C15 Laves phase Rh$_{2}$Ce by r²SCAN → elastic modulus c$_{11}$ 187 GPa, elastic modulus c$_{12}$ 125 GPa, elastic modulus c$_{44}$ 70.1 GPa
Ni$_{9}$Fe$_{2}$Mo (space group P4/mmm, no. 123) by r²SCAN → elastic modulus c$_{11}$ 315 GPa, elastic modulus c$_{12}$ 181 GPa, elastic modulus c$_{13}$ 179 GPa, elastic modulus c$_{33}$ 308 GPa, elastic modulus c$_{44}$ 138 GPa, elastic modulus c$_{66}$ 127 GPa
AgMg$_{4}$Ca (space group Pmma, no. 51) by r²SCAN → elastic modulus c$_{11}$ 52.0 GPa, elastic modulus c$_{12}$ 36.0 GPa, elastic modulus c$_{13}$ 26.4 GPa, elastic modulus c$_{22}$ 47.9 GPa, elastic modulus c$_{23}$ 30.0 GPa, elastic modulus c$_{33}$ 63.5 GPa
Zr$_{3}$S$_{4}$ (space group Cmmm, no. 65) by r²SCAN → elastic modulus c$_{11}$ 153 GPa, elastic modulus c$_{12}$ 36.8 GPa, elastic modulus c$_{13}$ 107 GPa, elastic modulus c$_{22}$ 269 GPa, elastic modulus c$_{23}$ 23.2 GPa, elastic modulus c$_{33}$ 170 GPa
Ga$_{2}$InCl$_{7}$ (space group Pna2$_{1}$, no. 33) by r2SCAN+rVV10 → elastic modulus c$_{11}$ 21.7 GPa, elastic modulus c$_{12}$ 6.5 GPa, elastic modulus c$_{13}$ 11.5 GPa, elastic modulus c$_{22}$ 22.7 GPa, elastic modulus c$_{23}$ 11.8 GPa, elastic modulus c$_{33}$ 20.3 GPa
Ga$_{2}$CoLa$_{2}$ (space group P$\bar{1}$, no. 2) by r²SCAN → elastic modulus c$_{24}$ 4.2 GPa, elastic modulus c$_{25}$ -4.5 GPa, elastic modulus c$_{26}$ -0.4 GPa, elastic modulus c$_{34}$ 3.9 GPa, elastic modulus c$_{35}$ -15.0 GPa, elastic modulus c$_{36}$ 0.1 GPa
ZnAu$_{2}$Hf (space group Fm$\bar{3}$m, no. 225) by r²SCAN → elastic modulus c$_{11}$ 163 GPa, elastic modulus c$_{12}$ 149 GPa, elastic modulus c$_{44}$ 44.1 GPa
Co$_{4}$Zr$_{3}$Ge$_{2}$Si$_{2}$ (space group Immm, no. 71) by r²SCAN → elastic modulus c$_{44}$ 107 GPa, elastic modulus c$_{55}$ 111 GPa, elastic modulus c$_{66}$ 138 GPa
Os$_{3}$UB$_{2}$ (space group P6/mmm, no. 191) by r²SCAN → elastic modulus c$_{11}$ 523 GPa, elastic modulus c$_{12}$ 200 GPa, elastic modulus c$_{13}$ 170 GPa, elastic modulus c$_{33}$ 519 GPa, elastic modulus c$_{44}$ 165 GPa
InIr$_{2}$Ba$_{2}$ (space group C2/c, no. 15) by r²SCAN → elastic modulus c$_{44}$ 25.2 GPa, elastic modulus c$_{55}$ 29.1 GPa, elastic modulus c$_{66}$ 31.4 GPa, elastic modulus c$_{15}$ -10.1 GPa, elastic modulus c$_{25}$ -1.2 GPa, elastic modulus c$_{35}$ -0.4 GPa
Pt$_{3}$Pd$_{2}$Nb (space group P2$_{1}$/m, no. 11) by r²SCAN → elastic modulus c$_{46}$ 1.1 GPa
YZn11Al (space group C2/m) by r²SCAN → elastic modulus c$_{44}$ 83.1 GPa, elastic modulus c$_{55}$ 69.0 GPa, elastic modulus c$_{66}$ 67.6 GPa, elastic modulus c$_{15}$ 0.9 GPa, elastic modulus c$_{25}$ -0.6 GPa, elastic modulus c$_{35}$ -1.4 GPa
In$_{2}$La$_{2}$Ca$_{2}$N (space group I4$_{1}$/amd, no. 141) by r²SCAN → elastic modulus c$_{11}$ 110 GPa, elastic modulus c$_{12}$ 30.1 GPa, elastic modulus c$_{13}$ 32.4 GPa, elastic modulus c$_{33}$ 80.7 GPa, elastic modulus c$_{44}$ 38.6 GPa, elastic modulus c$_{66}$ 31.3 GPa
BaMn2O3 (space group Immm) by r2SCAN+U → elastic modulus c$_{44}$ 64.6 GPa, elastic modulus c$_{55}$ 38.0 GPa, elastic modulus c$_{66}$ 66.6 GPa
Ta3Al2Si4 (space group C2) by r²SCAN → elastic modulus c$_{46}$ -3.2 GPa
V2Ga3Al4 (space group C2/m) by r²SCAN → elastic modulus c$_{46}$ 7.4 GPa
Sc$_{4}$O$_{3}$N (space group Pm$\bar{3}$m, no. 221) by r²SCAN → elastic modulus c$_{11}$ 430 GPa, elastic modulus c$_{12}$ 85.2 GPa, elastic modulus c$_{44}$ 119 GPa
Mg$_{3}$CaBa$_{2}$ (space group P4/mmm, no. 123) by r²SCAN → elastic modulus c$_{11}$ 25.3 GPa, elastic modulus c$_{12}$ 15.8 GPa, elastic modulus c$_{13}$ 14.9 GPa, elastic modulus c$_{33}$ 29.2 GPa, elastic modulus c$_{44}$ 18.0 GPa, elastic modulus c$_{66}$ 21.9 GPa
PtTa$_{5}$ (space group C2/m, no. 12) by r²SCAN → elastic modulus c$_{11}$ 322 GPa, elastic modulus c$_{12}$ 184 GPa, elastic modulus c$_{13}$ 161 GPa, elastic modulus c$_{22}$ 309 GPa, elastic modulus c$_{23}$ 185 GPa, elastic modulus c$_{33}$ 345 GPa
NbLaSi (space group P4/nmm, no. 129) by r²SCAN → elastic modulus c$_{11}$ 120 GPa, elastic modulus c$_{12}$ 91.4 GPa, elastic modulus c$_{13}$ 34.8 GPa, elastic modulus c$_{33}$ 92.6 GPa, elastic modulus c$_{44}$ 40.7 GPa, elastic modulus c$_{66}$ 56.2 GPa
BiGeF$_{5}$ (space group P1, no. 1) by r²SCAN → elastic modulus c$_{24}$ -4.4 GPa, elastic modulus c$_{25}$ 7.3 GPa, elastic modulus c$_{26}$ 4.0 GPa, elastic modulus c$_{34}$ -3.4 GPa, elastic modulus c$_{35}$ 5.1 GPa, elastic modulus c$_{36}$ 0.6 GPa
CrPSe$_{4}$ (space group C2/m, no. 12) by r2SCAN+rVV10 → elastic modulus c$_{11}$ 108 GPa, elastic modulus c$_{12}$ 32.2 GPa, elastic modulus c$_{13}$ 12.5 GPa, elastic modulus c$_{22}$ 70.6 GPa, elastic modulus c$_{23}$ 11.8 GPa, elastic modulus c$_{33}$ 29.1 GPa
K<sub>2</sub>ZnP<sub>4</sub>O<sub>12</sub> (space group Cc) by r²SCAN → elastic modulus c$_{11}$ 113 GPa, elastic modulus c$_{12}$ 26.5 GPa, elastic modulus c$_{13}$ 32.1 GPa, elastic modulus c$_{22}$ 65.3 GPa, elastic modulus c$_{23}$ 18.1 GPa, elastic modulus c$_{33}$ 62.0 GPa
tavorite-type LiTiO$_{5}$P by r²SCAN → elastic modulus c$_{44}$ 56.3 GPa, elastic modulus c$_{55}$ 66.5 GPa, elastic modulus c$_{66}$ 73.7 GPa, elastic modulus c$_{14}$ -15.9 GPa, elastic modulus c$_{15}$ -19.9 GPa, elastic modulus c$_{16}$ 17.7 GPa